Simulation summary

When rock salt GaN with Mg on 6.25% of the cation sites and compensating vacancies on 2.08% of the N sites (stress-free, one quasi-random Ga45Mg3N47 cell) is calculated with DFT-r2SCAN (remark: the same calculation in r2SCAN+rVV10 missed its lab check), the relative energy with respect to the wurtzite phase is 788.7 meV per formula unit. When HfO₂ in the polar orthorhombic phase (space group Pca2_1, No. 29) with uncompensated V_O on 3.12% of O sites (stress-free Hf₃₂O₆₂ supercell, uniform polarization switching with interchange of the polar and nonpolar layers) is calculated with DFT-r2SCAN (remark: not checked against measurements), the E_reversed − E_initial (dopants fixed in place) is 14.9 meV per formula unit and the spontaneous polarization Ps (half the switched charge along c) is 52.6 μC/cm2. We ran ωB97M-V//ωB97X-D3(BJ) on the unimolecular decomposition of the isolated, weakly bound BrNO⁻ complex to NO⁻ and atomic Br (remark: not checked against measurements) and found that its ΔE_diss(0 K) is 3.27 eV. We ran RPBE on Si on Ru's site paired with one Ru vacancy in Ru2Si [Pnma] (remark: the same calculation in r2SCAN missed its lab check on diffusion in compounds) and found that its E_f,eff (300 °C, stoichiometric composition) is 2.14 eV.